DFT results

formula; space group; case; theory; result
CuIrGeS4; Imma; -; PBEsol; lowest optical phonon at the zone centre (negative if imaginary) 95.00 cm⁻¹
Mg₆ZnO₇ (magnesium zinc oxide); I4/mmm; +2.4% biaxial strain in the (110) plane; r2SCAN; strain normal to the (110) plane -1.536 %